Calculated properties

[DFT (PBEsol)] Sn4S5Se3 in Cm: unit cell dimension a = 12.76 Å, unit-cell edge length b = 7.550 Å, lattice constant c = 7.373 Å, density = 4.954 g/cm³, average nearest-neighbor distance ⟨d_NN⟩ = 2.608 Å, β (conventional cell) = 124.6 degrees
[DFT (PBE)] CaBe2P2 in #12: unit cell dimension a = 6.478 Å, unit-cell edge length b = 3.741 Å, lattice constant c = 6.610 Å, density = 2.489 g/cm³, average nearest-neighbor distance ⟨d_NN⟩ = 2.362 Å, average nearest-neighbor distance around P (CN = 4) = 2.242 Å
[DFT (PBE)] Sn3Ge3Si4 in #8: unit cell dimension a = 7.248 Å, unit-cell edge length b = 4.185 Å, lattice constant c = 17.26 Å
[DFT (PBE)] Ca3PbF8 in #65: unit cell dimension a = 7.965 Å, unit-cell edge length b = 11.32 Å, lattice constant c = 3.974 Å
[r2SCAN meta-GGA] ScAlN2 in #8: unit cell dimension a = 17.54 Å, unit-cell edge length b = 3.315 Å, lattice constant c = 5.056 Å
[DFT (PBEsol)] In5PAs4 in #8, Sn at the In position (site 2 of 5), 1 out of 15: unit cell dimension a = 7.465 Å, unit-cell edge length b = 4.304 Å, lattice constant c = 17.55 Å, mean distance between the dopant and its 4 nearest neighbours = 2.661 Å, lattice volume change on a per-atom basis = 0.790 %
[DFT (PBEsol)] RbTlTe in Pnma: unit cell dimension a = 8.100 Å, unit-cell edge length b = 5.112 Å, lattice constant c = 11.80 Å
[DFT-LDA] TiHf2NbO8 in #47: unit cell dimension a = 3.082 Å, unit-cell edge length b = 6.652 Å, lattice constant c = 6.721 Å
[PBE+D3(BJ)] HfSSe in #156, +1.5% biaxial strain in the (0001) plane: unit cell dimension a = 3.715 Å, lattice constant c = 5.901 Å
[DFT-LDA] MgGePb2N4 in #82: unit cell dimension a = 5.128 Å, lattice constant c = 8.997 Å
[DFT (PBE)] boron nitride, O at the N position in a sheet, 1 out of 16: unit cell dimension a = 2.514 Å, thickness between the outermost atoms = 0.000 Å, mean distance between the dopant and its 3 nearest neighbours = 1.498 Å, change in the in-plane area per atom = 0.121 %
[DFT (PBEsol)] ZnAl2 in #164, Si at the Al position (next to 12 Al), 1 out of 16: unit cell dimension a = 2.839 Å, lattice constant c = 13.30 Å, mean distance between the dopant and its 12 nearest neighbours = 2.813 Å, lattice volume change on a per-atom basis = -0.674 %